DFT results

Within r2SCAN meta-GGA, a N–Se defect pair (N(i)–Se(Si)) in Si (charge +1, Cs symmetry, local vibrational mode: the 2nd highest of 3) is found to have a harmonic vibrational frequency of 684 1/cm, a vibrational wavenumber in the harmonic approximation using a cell with 64 sites and a single k point of 689 1/cm, a harmonic wavenumber after ¹⁴N → ¹⁵N isotopic substitution at the defect N atom of 670 1/cm and an ω_harm (²⁸Si → ³⁰Si at one Si 1.73 Å from defect N) of 677 1/cm.
Within RPBE//r²SCAN+rVV10, the reaction AsH3(g) → AsH2* + H* (dissociative adsorption) at the two atoms of one dimer (bare Ge and bare Ge) on 2×1 reconstruction of the clean Si(001) surface (surface cell area 2.36 nm²) (remark: r2SCAN+rVV10 missed its lab check on barriers) is found to have an ETS relative to separated reactants of 0.45 eV and an activation energy of the reverse reaction of 1.55 eV.
Slip by 1/2[1-10] on (111) in InSb (F-43m) (in the shuffle set) was studied in r2SCAN meta-GGA (remark: not checked against measurements), where its unstable stacking energy, atoms relaxed only perpendicular to the fault plane equals 739 mJ/m², its normalized displacement at the GSFE curve maximum, with atoms relaxed only normal to the fault plane equals 0.5 and its ideal shear strength (atoms relaxed only normal to the slip plane) equals 5.44 GPa.
Within rev-vdW-DF2, the band of the O-C stretch of C bonded to Mo and O (the lower in wavenumber of 2 such; one mode per cell) at the reacting site after the step Mo(CO)6 → Mo(CO)5* + CO on hydroxylated monoclinic HfO2(-111) with terminal and bridging OH densities of 2.3 and 2.3 nm⁻² respectively (1.3 nm² supercell) (remark: not checked against measurements; the product may have lower forms) is found to have an infrared band strength per cell for out-of-plane polarisation of 15 km/mol.
the unimolecular decomposition of the free Si(SiH3)Cl2 cation to Cl + Si(SiH3)Cl⁺ was studied in ωB97M-V//ωB97X-D3(BJ) (remark: not checked against measurements), where its dissociation energy D_0 equals 4.46 eV.
One NH3 molecule in phosphosilicate glass (PSG) with P:Si = 1:8 (Si32P4O74 model) (at one cell's bottleneck, in a ring of 8 Si, 1 P and 9 O atoms, centred 1.62 Å from the nearest atom of the undisturbed glass, closest contact N to Si 1.88 Å, at the transition state) was studied in r²SCAN+rVV10 (remark: the glass is a bond-switching model; a lower path may be missing), where its Bader charge q_mol of the molecule equals 0.05 e, its greatest distance between bonded atoms of the molecule equals 1.034 Å, its displacement of the most displaced atom of the amorphous host equals 0.88 Å and its glass strain energy equals 2.65 eV.
OH on a GaN(0001) slab with NH2 on three out of four top Ga atoms and NH3 on the others (associative (non-dissociative) adsorption at 0.95 nm⁻²) was studied in rev-vdW-DF2//r²SCAN+rVV10 (remark: not checked against measurements; the slab has an unscreened polarization field; at best metastable, as a reacted form is lower in r2SCAN+rVV10), where its E_slab+ads − E_slab − E_ads,free equals -0.81 eV.
Within DD-PBE0, amorphous indium gallium oxide (1:1 In:Ga) with one O replaced by Cl (mean over sites, EF = Ec, versus ½Cl2 and ½O2) (remark: a learned potential made the glass; not checked against measurements; some of its traps are shallow in r2SCAN, and may ionise in a larger cell) is found to have an energy required to form the defect in charge state -1 of 3.28 eV.
Cl adsorbed on clean InP(110), coverage 4.1 nm⁻² (surface unit cell of 1.47 nm²) was studied in r²SCAN+rVV10 (remark: a rebuilt layer, which a real surface needn't reach), where its Q_Bader (mean, before modification) of surface In that ends up bonded to 1 added Cl equals 0.90 e, its ⟨q_Bader⟩ after modification, surface In coordinated by 1 added Cl equals 1.10 e, its mean In–P back-bond length before modification, for back bonds that stay intact, surface In bonded to 1 of the added Cl equals 2.533 Å and its post-modification average In–P back-bond distance (unbroken bonds) at surface In sites with 1 added Cl equals 2.575 Å.
Within RPBE, C substituting for Si at the coincidence interface of Si-terminated CoSi2(111) with Ti(0001) (one solute atom per 0.86 nm², matched at 7:12 surface cells, rotated by 10.9°, Ti strained by -2.2% and -2.2%) (remark: not checked against measurements; an idealized interface, with no sites tried inside the Ti; the partner has distorted; the interface was relaxed in a higher electronic state; the solute relaxes over 1 Å off that site) is found to have a solute binding energy at the most stable site relative to a substitutional site in bulk CoSi2, negative if bound of -2.32 eV.
Within r2SCAN meta-GGA, trigonal SiO2 (P3121, trigonal) (α-quartz type, under purely uniaxial tensile stress along [10-10]) (remark: past the peak, where the crystal may have given way) is found to have a lateral strain ε_lat normal to the plane containing the load axis and [-12-10] at 45% longitudinal tensile strain of -21.1 %.
Within optB86b-vdW on r²SCAN geometries, Ni in solid solution in trigonal Ta2C (P-3m1, trigonal) (element-rich limits at μi = μi(pure element) or where a vacancy formation energy reaches zero, other compounds neglected) (remark: not checked against measurements) is found to have a Q_int (equilibrium, Ta-rich, from the most stable site) of 3.38 eV and a Q_int (equilibrium, C-rich, from the most stable site) of 4.38 eV.